unmodified copper (100), ordered monolayer of the phosphonic acid C12H27O3P (R-PO(OH)2 → RPO3H* + ½ H2, R = dodecyl), 4.51 × 10¹⁴ molecules/cm², 2 per cell
functional: BEEF-vdW on rev-vdW-DF2 geometries
remark: not checked against measurements
SAM formation energy per molecule vs the unfunctionalized surface and gas-phase precursor (negative if exothermic): -2.03 eV
work function of the surface without the monolayer: 4.73 eV